First-principles data

We ran PBEsol on SrPt₂ZnMg [I4̄m2, No. 119] and found that its formation energy per atom is -0.69 eV/atom.
We ran optB88-vdW on AlPO4 [P21] (+2.4% biaxial strain in the (001) plane, other dimensions held) and found that its calculated smallest valence-to-conduction band gap at the same k-point is 5.335 eV.
When Ti2SiGe [Pmmm] is calculated with HSE06, the formation energy per atom is -0.53 eV/atom.
We ran r2SCAN on Lu₅ScTaO₁₂ [P1, No. 1] and found that its atomic volume is 12.5 Å³ per atom.
We ran r2SCAN+D3(BJ) on TaMoS₄ [P1, No. 1] and found that its cell length a is 3.258 Å, its unit-cell parameter b is 5.648 Å, its cell length c is 6.327 Å, its crystal density is 6.053 g/cc, its mean NN distance is 2.422 Å and its average distance from Mo to its 6 nearest neighbors is 2.419 Å.
We ran r2SCAN on Sn₂CGe [P6₃mc, No. 186] (-1.2% equibiaxial strain in (101̄0)) (remark: without LO-TO splitting) and found that its top zone-centre optical mode is 559 1/cm.
We ran HSE06 on α-PbBiVO₅ and found that its calculated bandgap energy is 3.98 eV.
When ZnCd4S2Te3 [R3m] is calculated with PBEsol, the bulk modulus B_0 is 49 GPa.
When Pb₃S₂Se [C2/c, No. 15] (-0.8% equibiaxial strain in (001)) is calculated with HISS+SOC, the calculated smallest valence-to-conduction band gap at the same k-point is 0.369 eV, the ΔE vs. the undeformed cell is 0.997 meV per atom and the ⟨σ_∥⟩ (tension positive) is -0.721 GPa.
We ran PBEsol on Ca₃SnPb₂Se₆ [C2/m, No. 12] and found that its calculated bandgap energy is 0.16 eV.
When HfZrZnIn [I4/mmm, No. 139] (at 5 GPa) is calculated with r2SCAN, the cell length a is 4.268 Å, the cell length c is 16.67 Å, the crystal density is 9.841 g/cc, the mean NN distance is 2.887 Å, the shortest In–X distance (X in the first shell) is 3.018 Å and the largest In–ligand distance in the first coordination shell is 3.142 Å.
When MgV₂Ga₄ [I4/mmm, No. 139] is calculated with r2SCAN, the atomic volume is 15.4 Å³ per atom.